phonons alone in PBEsol, at 300 K gives Ce3BC3 [P4/mmm] an electron MFP at 300 K of 8.7 nm. phonons alone in PBEsol, at 300 K predicts that trigonal CN2Sc4Sn [P3m1] has an electron MFP at 300 K of 9.0 nm. phonons alone in PBEsol, at 300 K predicts that Ca2MgPd3 [R-3m] has an electron MFP at 300 K of 21.5 nm. phonons alone in PBEsol, at 300 K predicts that tetragonal Cu4KS3 [P4/mmm] has an electron MFP at 300 K of 4.6 nm. phonons alone in PBEsol, at 300 K predicts that ScSb [P63/mmc] has an electron MFP at 300 K of 22.4 nm. phonons alone in PBEsol, at 300 K gives rhombohedral Li3Pd2 [R-3m] an electron MFP at 300 K of 32.2 nm. phonons alone in PBEsol, at 300 K gives orthorhombic LuSi [Cmcm] an electron MFP at 300 K of 9.1 nm. phonons alone in PBEsol, at 300 K predicts that hexagonal C2Hf4InS [P-6m2] has an electron MFP at 300 K of 16.2 nm. phonons alone in PBEsol, at 300 K predicts that Pt2CdZn [P4/mmm] has an electron MFP at 300 K of 36.8 nm. phonons alone in PBEsol, at 300 K predicts that tetragonal Bi2HKTi2 [P4/mmm] has an electron MFP at 300 K of 7.7 nm. phonons alone in PBEsol, at 300 K predicts that LuSbTe [P4/nmm] has an electron MFP at 300 K of 15.6 nm. phonons alone in PBEsol, at 300 K gives hexagonal C2CdInTi4 [P-6m2] an electron MFP at 300 K of 10.7 nm. phonons alone in PBEsol, at 300 K gives Pt2InSb [P-6m2] an electron MFP at 300 K of 11.5 nm. phonons alone in PBEsol, at 300 K predicts that trigonal CMg2NbSc [P3m1] has an electron MFP at 300 K of 10.8 nm. phonons alone in r2SCAN, at 300 K predicts that L10 CdPd has an electron MFP at 300 K of 37.6 nm. phonons alone in PBEsol, at 300 K gives CaOs2P2 [I4/mmm] an electron MFP at 300 K of 9.5 nm.